Crystal; Space group; Method; Calculated minimum direct band gap [eV]
orthorhombic NaIn(TeO3)2; No. 61; PBE0; 5.13